First-principles data

## an extra Sn atom in amorphous Ta4N, relaxed from the largest voids, mean over sites
RPBE on r2SCAN geometries results
remark: not checked against measurements; a learned potential made the glass
E_sol vs. bulk Sn: 0.26 eV

## one excess La atom in amorphous Si-rich silicon nitride (SiN) hydrogenated to 13 at.% H, q = +1, EF = Eg/2 above the VBM, average of the lowest-energy sites of all cells
DD-PBE0 on r2SCAN geometries results
remark: not checked against measurements; the glass is a bond-switching model
formation energy with μ_La set to the energy of an isolated La atom: -5.11 eV

## N5 Ta4 (space group I4/m), K incorporated on the Ta sublattice
optB86b-vdW on r2SCAN geometries results
remark: not checked against measurements
solution energy of K relative to bulk K and bulk Ta: 5.21 eV

## MoN (molybdenum mononitride) (space group Pnma), He interstitial, preferred site, He with 4 N and 3 Mo as neighbors, referenced to gas-phase He
PBEsol on rescaled r2SCAN geometries results
remark: not checked against measurements; the defect's cell may have distorted, which slightly raises its energy
E_sol (no ZPE): 4.76 eV
ΔE_sol (with r2SCAN ZPE correction): 4.92 eV

## Ni atom inserted into amorphous La2Hf2O7, q = +1, EF = Eg/2 above the VBM, average of the lowest-energy sites of all cells
r2SCAN+rVV10 on r2SCAN geometries results
remark: not checked against measurements; a learned potential made the glass
E_sol vs. bulk Ni: 0.88 eV
formation energy with μ_Ni set to the energy of an isolated Ni atom: -3.96 eV

## Na atom inserted into amorphous Ta50Si20N30, relaxed from the largest voids, site-averaged
RPBE on r2SCAN geometries results
remark: not checked against measurements; a learned potential made the glass; an estimate, as the glass settled further at some sites
E_sol vs. bulk Na: 1.40 eV

## single Y interstitial in amorphous SiO2 containing one OH group for every six Si atoms, q = +2, EF = Eg/2 above the VBM, average of the lowest-energy sites of all cells
r2SCAN+rVV10 on r2SCAN geometries results
remark: not checked against measurements; the glass is a bond-switching model
E_sol vs. bulk Y: -1.17 eV
formation energy with μ_Y set to the energy of an isolated Y atom: -5.51 eV

## an extra V atom in amorphous Si3N4, charge 0, mean over cells' lowest sites
r2SCAN+rVV10 on r2SCAN geometries results
remark: not checked against measurements; a learned potential made the glass; the guest binds to a flaw of the glass in some cells
E_sol vs. bulk V: 0.31 eV
formation energy with μ_V set to the energy of an isolated V atom: -4.60 eV

## C1 N1 Ti2 (space group I41/amd), O bound to the C vacancy, 6-fold Ti-coordinated O, single N-on-C antisite, vacancy formation counted, reference H2O minus H2 for O, pure C for the removed atom
PBEsol on rescaled r2SCAN geometries results
remark: not checked against measurements
E_sol (no ZPE): -1.11 eV
ΔE_sol (with r2SCAN ZPE correction): -1.33 eV

## an extra Co atom in amorphous As2Se3, charge +1, Fermi level at mid-gap, mean over cells' lowest sites
PBEsol on r2SCAN geometries results
remark: not checked against measurements; a learned potential made the glass; the guest binds to a flaw of the glass in some cells; this method may prefer other sites
E_sol vs. bulk Co: 0.09 eV
formation energy with μ_Co set to the energy of an isolated Co atom: -5.73 eV

## HfB2 (hafnium diboride) (space group P6/mmm), Zr incorporated on the Hf sublattice, chemical-potential range limited by precipitation of the pure elements or by vacancies forming spontaneously, without other compounds as competing phases
optB86b-vdW on r2SCAN geometries results
remark: not checked against measurements; may not be converged with the cell's size
Zr impurity formation energy in the Hf-rich limit, referenced to bulk Zr: -0.03 eV
Zr impurity formation energy in the B-rich limit, referenced to bulk Zr: -3.15 eV

## NbSi2 (niobium disilicide) (space group P6222), Ir incorporated on the Nb sublattice, chemical-potential range limited by precipitation of the pure elements or by vacancies forming spontaneously, without other compounds as competing phases
PBEsol on r2SCAN geometries results
remark: not checked against measurements
Ir impurity formation energy in the Nb-rich limit, referenced to bulk Ir: 1.19 eV
Ir impurity formation energy in the Si-rich limit, referenced to bulk Ir: -0.79 eV

## extra Y atom in fluorosilicate glass (SiOF) with 7% F, q = +2, EF = Eg/2 above the VBM, average of the lowest-energy sites of all cells
DFT-r2SCAN results
remark: not checked against measurements; the glass is a bond-switching model
E_sol vs. bulk Y: 0.11 eV
formation energy with μ_Y set to the energy of an isolated Y atom: -4.00 eV

## an extra Ir atom in amorphous SiO2 with one OH group to six Si, charge +2, Fermi level at mid-gap, mean over cells' lowest sites
r2SCAN+rVV10 on r2SCAN geometries results
remark: not checked against measurements; the glass is a bond-switching model
E_sol vs. bulk Ir: 6.93 eV
formation energy with μ_Ir set to the energy of an isolated Ir atom: -0.64 eV

## TiAl3 (space group I4/mmm), Rh on Al's site, the lowest of the inequivalent sites, rich limits set by the pure elements or spontaneous vacancies, ignoring other compounds
PBEsol on r2SCAN geometries results
remark: not checked against measurements
Rh impurity formation energy in the Ti-rich limit, referenced to bulk Rh: -0.75 eV
Rh impurity formation energy in the Al-rich limit, referenced to bulk Rh: -0.21 eV

## TiSi (space group Pnma), Hf on Si's site
optB86b-vdW on r2SCAN geometries results
remark: not checked against measurements
solution energy of Hf relative to bulk Hf and bulk Si: 3.65 eV

## NiSi2 (nickel disilicide) (space group Fm-3m), Mn incorporated on the Si sublattice, chemical-potential range limited by precipitation of the pure elements or by vacancies forming spontaneously, without other compounds as competing phases
RPBE on r2SCAN geometries results
remark: not checked against measurements
Mn impurity formation energy in the Ni-rich limit, referenced to bulk Mn: -0.64 eV
Mn impurity formation energy in the Si-rich limit, referenced to bulk Mn: -0.17 eV

## TiSi2 (titanium disilicide) (space group Cmcm), Co incorporated on the Ti sublattice
RPBE on r2SCAN geometries results
remark: not checked against measurements
solution energy of Co relative to bulk Co and bulk Ti: 2.21 eV

## IrSi (iridium monosilicide) (space group Pnma), Cd incorporated on the Si sublattice
PBEsol on r2SCAN geometries results
remark: not checked against measurements
solution energy of Cd relative to bulk Cd and bulk Si: 2.81 eV

## Bi atom inserted into amorphous ZrB2, relaxed from the largest voids, site-averaged
DFT-r2SCAN results
remark: not checked against measurements; a learned potential made the glass
E_sol vs. bulk Bi: 3.10 eV

## RuO2 (space group P42/mnm), He trapped at a vacancy of O, He next to 3 Ru and 1 O, including the vacancy's formation, He taken from He gas, removed O referred to the pure element
DFT-r2SCAN results
remark: not checked against measurements; run without spin, though r2SCAN would give the crystal moments
E_sol (no ZPE): 4.67 eV

## Ta2AlC (space group P63/mmc), Cl trapped at a vacancy of Ta, Cl next to 3 Al and 1 Ta, including the vacancy's formation, Cl taken from HCl with release of H2, removed Ta referred to the pure element
RPBE on rescaled r2SCAN geometries results
remark: not checked against measurements
E_sol (no ZPE): 4.91 eV
ΔE_sol (with r2SCAN ZPE correction): 4.90 eV

## V2AlC (space group P63/mmc), interstitial Ir
DFT-r2SCAN results
remark: not checked against measurements
E_sol(Ir) vs. bulk Ir: 2.32 eV

## La atom inserted into amorphous Al3O3N, q = +2, EF = Eg/2 above the VBM, average of the lowest-energy sites of all cells
PBEsol on r2SCAN geometries results
remark: not checked against measurements; a learned potential made the glass; charge or spin leaves the guest in some cells
E_sol vs. bulk La: -1.52 eV
formation energy with μ_La set to the energy of an isolated La atom: -6.27 eV